Simulation summary

Ti2Sr2O5 in P4/mmm was studied in r2SCAN, where its photon-energy span of the optically clear window above the lowest-lying plasmon mode equals 1.74 eV, its width of the energy window where the principal components of Re ε differ in sign equals 1.06 eV, its CIELAB chroma equals 25, its perceptual lightness L* equals 50, its CIELAB red–green component equals 15 and its colour coordinate b* equals 21.
TlNaI in Cmcm was studied in r2SCAN+rVV10, where its photon-energy span of the optically clear window above the lowest-lying plasmon mode equals 0.00 eV, its width of the energy window where the principal components of Re ε differ in sign equals 1.64 eV, its CIELAB chroma equals 10, its perceptual lightness L* equals 70, its CIELAB red–green component equals 0.00 and its colour coordinate b* equals 10.